Bi₃SbTeSe₅, freestanding sheet; PBEsol; mixing enthalpy ΔH_mix with respect to Bi₃SbTe₆ and Bi₃SbSe₆ in the same 2D structure: 19.38 meV atom⁻¹
Bi3SbTe4Se2, sheet; PBE (remark: doubtful: it includes the strain energy of another functional's geometry); mixing enthalpy ΔH_mix with respect to Bi₃SbTe₆ and Bi₃SbSe₆ in the same 2D structure: 12.37 meV atom⁻¹